Computed values

Within r2SCAN+rVV10, N in place of O at the 180° domain wall on (010) in polar orthorhombic (Pca21) ZrO2 (with the tetragonal pattern reversed and the polar layers in register, which is locally Pbca, charge -1, defect at (0.25, 0.25, 0.25) of the non-polar parent's cell, 4-fold O site, one defect per 54 Å² of wall) (remark: not checked against measurements; uncorrected for its images' field, which can attract the wall) is found to have an E$_b$ to the domain wall (positive if attractive) of 0.010 eV and an absolute domain-to-domain energy difference of the defect of 0.000 eV. La in place of Zn at the 180° domain wall on (21-30) in wurtzite ZnO (an IDB* with a kink every 2½ cells, whose step moves those kinks, charge +1, one defect per 89 Å² of wall) was studied in HSE06 on r2SCAN+rVV10 geometries (remark: not checked against measurements; uncorrected for its images' field, which can attract the wall), where its E$_b$ to the domain wall (positive if attractive) equals 0.070 eV and its absolute domain-to-domain energy difference of the defect equals 0.001 eV. Within r2SCAN on r2SCAN+rVV10 geometries, Ga dopant on the Al sublattice at the (10-10)-plane 180° domain wall in wurtzite AlN (IDB*-type inversion domain wall (zigzag), defect in the 0 charge state, areal defect density 1/93 Å⁻²) (remark: not checked against measurements) is found to have an E$_b$ to the domain wall (positive if attractive) of 0.001 eV and an absolute domain-to-domain energy difference of the defect of 0.000 eV. Zr dopant on the Al sublattice at the (21-30)-plane 180° domain wall in wurtzite AlN (IDB* domain wall, kink-to-kink distance 2½ cells, step carried by the kinks already present, charge state q = +1, planar defect density of 1 per 82 Å² of wall) was studied in HSE06 on r2SCAN+rVV10 geometries (remark: not checked against measurements; uncorrected for its images' field, which can attract the wall), where its E$_b$ to the domain wall (positive if attractive) equals 0.066 eV and its absolute domain-to-domain energy difference of the defect equals 0.000 eV. Within r2SCAN on r2SCAN+rVV10 geometries, Ta_Hf at the 180° domain wall on (010) in polar orthorhombic Hf$_{0.5}$Zr$_{0.5}$O$_2$ (space group Pca2_1) (tetragonal pattern preserved, polar layers aligned, layered cation ordering alternating along c, charge state +1, defect at (0, 0, 0) in the nonpolar parent cell, one defect per 53 Å² of wall area) (remark: not checked against measurements; uncorrected for its images' field, which can attract the wall) is found to have an E$_b$ to the domain wall (positive if attractive) of 0.198 eV and an absolute domain-to-domain energy difference of the defect of 0.001 eV. Sc in place of Hf at the 180° domain wall on (100) in polar orthorhombic (Pca21) HfO2 (with the tetragonal pattern reversed and the polar layers in register, charge -1, defect at (0, 0, 0) of the non-polar parent's cell, one defect per 51 Å² of wall) was studied in LDA on r2SCAN+rVV10 geometries (remark: not checked against measurements; uncorrected for its images' field, which can attract the wall), where its E$_b$ to the domain wall (positive if attractive) equals 0.084 eV and its absolute domain-to-domain energy difference of the defect equals 0.000 eV. Sr in place of Hf at the 180° domain wall on (100) in polar orthorhombic (Pca21) HfO2 (with the tetragonal pattern kept and the polar layers in register, charge -2, defect at (0, 0, 0) of the non-polar parent's cell, one defect per 51 Å² of wall) was studied in LDA on r2SCAN+rVV10 geometries (remark: not checked against measurements; the fixed cell favours places midway through a step; uncorrected for its images' field, which can attract the wall), where its E$_b$ to the domain wall (positive if attractive) equals 0.158 eV. Within PBEsol on r2SCAN+rVV10 geometries, a vacancy of O at the head-to-tail 90° domain wall on (101) in tetragonal PbTiO3 (q = +2, defect at (x, y, z) = (0, 0.5, 0.5) in the nonpolar parent cell, 1 defect/89 Å² of DW) (remark: not checked against measurements; the periodic cell distorts the wall's potential step; uncorrected for its images' field, which can attract the wall) is found to have an E$_b$ to the domain wall (positive if attractive) of 0.051 eV and an absolute domain-to-domain energy difference of the defect of 0.260 eV. N in place of O at the 180° domain wall on (100) in polar orthorhombic (Pca21) Hf0.5Zr0.5O2 (with the tetragonal pattern kept and the polar layers in register, cations ordered in planes that alternate along c, charge -1, defect at (0.25, 0.25, 0.25) of the non-polar parent's cell, 4-fold O site, one defect per 51 Å² of wall) was studied in LDA on r2SCAN+rVV10 geometries (remark: not checked against measurements; the fixed cell favours places midway through a step; uncorrected for its images' field, which can attract the wall), where its E$_b$ to the domain wall (positive if attractive) equals -0.011 eV. Within LDA on r2SCAN+rVV10 geometries, Y in place of Ga at the 180° domain wall on (21-30) in wurtzite GaN (an IDB* with a kink every 2½ cells, whose step moves those kinks, charge 0, one defect per 87 Å² of wall) (remark: not checked against measurements) is found to have an E$_b$ to the domain wall (positive if attractive) of 0.177 eV and an absolute domain-to-domain energy difference of the defect of 0.000 eV. Within HSE06 on r2SCAN+rVV10 geometries, an O vacancy at the 180° domain wall on (010) in polar orthorhombic (Pca2₁) Hf$_{0.5}$Zr$_{0.5}$O$_2$ (with the tetragonal pattern reversed and the polar layers in register, which is locally Pbca, cations ordered in planes that alternate along c, at +1% biaxial strain across the polar axis, charge 0, defect at (0.25, 0.75, 0.25) of the non-polar parent's cell, 3-fold O site, one defect per 53 Å² of wall) (remark: not checked against measurements) is found to have an E$_b$ to the domain wall (positive if attractive) of 0.008 eV and an absolute domain-to-domain energy difference of the defect of 0.000 eV. O dopant on the N sublattice at the (21-30)-plane 180° domain wall in wurtzite AlN (inversion domain boundary (IDB*) stepping via migration of its kinks, kink spacing 2½ cells, -2% biaxial strain normal to the polar axis, q = +1, 81 Å² of wall per defect) was studied in LDA on r2SCAN+rVV10 geometries (remark: not checked against measurements; uncorrected for its images' field, which can attract the wall), where its E$_b$ to the domain wall (positive if attractive) equals 0.158 eV and its absolute domain-to-domain energy difference of the defect equals 0.000 eV.